{"formula": "MoSeTe", "sg": "R3m", "case": "sheet, 1 layer", "xc": "PBE+D3(BJ)", "cleavage energy [J m⁻²]": 0.6}
{"formula": "monoclinic InGa2AlO6", "sg": "Cm", "case": "neutral V_O (next to 1 Ga), 30-atom simulation cell", "xc": "PBE", "max. displacement of host atoms [Å]": 0.272}
{"formula": "rhombohedral Sc4Y2O9", "sg": "R3", "case": "neutral V_Sc (5-fold site), pure-element reservoirs, 60-atom supercell", "xc": "PBEsol", "energy of formation [eV]": 11.4}
{"formula": "ZnSiO3", "sg": "C2/m", "case": "(001) surface, 5.5 Å film", "xc": "PBEsol", "IP [eV]": 7.1}
{"formula": "orthorhombic Ag2S(100) surface", "sg": "Cmcm", "case": "4.7 Å thick film", "xc": "PET-MAD-S 1.6 (machine-learned potential)", "surface formation energy [J m⁻²]": 0.3}
{"formula": "HfTiO4", "sg": "Pc", "case": "(010) surface, 15.8 Å film", "xc": "PBEsol", "IP [eV]": 7.9}
{"formula": "monoclinic KO3Cl(010) surface", "sg": "P21/m", "case": "11.2 Å thick film", "xc": "r2SCAN+rVV10", "IP [eV]": 7.0}
{"formula": "Sn3SiC4", "sg": "P-43m", "xc": "r²SCAN", "orientationally averaged effective hole mass (harmonic average) [m₀]": 0.491, "G_VRH [GPa]": 108.8, "modulus of elasticity (Hill average) [GPa]": 265.2, "elastic stiffness constant C11 [GPa]": 254.5, "elastic stiffness constant C12 [GPa]": 108.4, "elastic stiffness constant C44 [GPa]": 142.2}
{"formula": "Al3PAs2", "sg": "Imm2", "case": "neutral P interstitial, 54-atom cell, from the pure elements", "xc": "LDA", "remark": "doubtful: it includes the strain energy of another functional's geometry", "energy of formation [eV]": 3.0}
{"formula": "monoclinic Ni3Ga4(001) surface", "sg": "C2/m", "case": "9.3 Å thick film", "xc": "PBE", "workfunction [eV]": 4.4}
{"formula": "hexagonal CsVBr3", "sg": "P63/mmc", "expt.": "ordered moment = 1.87 μB (CsNiCl3 type, for V, neutron diffraction)", "xc": "r2SCAN+D3(BJ)", "remark": "not the ground state", "largest local spin magnetic moment μ_spin [μ_B]": 2.576}
{"formula": "TiZr2NbO8", "sg": "Pmmm", "xc": "PBEsol", "remark": "doubtful", "electronic density of states near the Fermi level (within about 0.4 eV) [states/eV per atom]": 0.303, "spin polarization near EF [%]": 25.27}
{"formula": "orthorhombic Ti2HfCN2", "sg": "Immm", "case": "-0.8% biaxial strain in the (100) plane, indexed on the ordered cell", "xc": "r²SCAN", "electronic density of states near the Fermi level (within about 0.4 eV) [states/eV per atom]": 0.307}
{"formula": "trigonal InAl2Sb3(11-20) surface", "sg": "P3m1", "case": "8.9 Å thick film", "xc": "PBEsol", "E_vac − E_CBM [eV]": 4.1}
{"formula": "orthorhombic Pt2GeSi", "sg": "Pmc21", "xc": "PET-OMat-S (machine-learned potential)", "formation energy [eV per atom]": -0.5}
{"formula": "CuAsS", "case": "film, in (001) orientation,, about 11 Å thick, with bismuth in place of the outermost arsenic", "xc": "PBE+D4", "workfunction [eV]": 4.2}
{"formula": "HfO2", "sg": "P42/nmc", "xc": "PBEsol", "remark": "doubtful", "orientationally averaged effective hole mass (harmonic average) [m₀]": 1.244}
{"formula": "cubic SrPd3O4", "sg": "Pm-3n", "case": "F_O, substituted fraction x = 1/16", "xc": "PBEsol", "energy of substitution [eV]": -0.1}
{"formula": "tetragonal SrHfBi6", "sg": "P4/mmm", "xc": "LAK", "electronic density of states near the Fermi level (within about 0.4 eV) [states/eV per atom]": 0.536}
{"formula": "Cd2MgZnCl8", "case": "freestanding sheet", "xc": "PET-OMat-S (machine-learned potential)", "formation energy [eV per atom]": -1.5}
{"formula": "FePt", "sg": "R-3m", "case": "(11-20) surface, 4.0 Å film", "xc": "PBEsol", "electronic density of states near the Fermi level (within about 0.2 eV) [states/eV per atom]": 1.254, "spin polarization near EF [%]": -64.59, "largest local spin magnetic moment μ_spin [μ_B]": 3.007}
{"formula": "trigonal K2PdC2(11-20) surface", "sg": "P-3m1", "case": "10.4 Å thick film", "xc": "WC", "IP [eV]": 2.7}
{"formula": "monoclinic PtNiGeSi(010) surface", "sg": "P21/m", "case": "5.3 Å thick film", "xc": "r2SCAN+rVV10", "electronic density of states near the Fermi level (within about 0.2 eV) [states/eV per atom]": 0.537}
{"formula": "zinc-blende SiGe", "sg": "F-43m", "case": "neutral V_Ge, Ge-rich limit, 32-atom supercell", "xc": "PBEsol", "remark": "doubtful", "energy of formation [eV]": 3.6}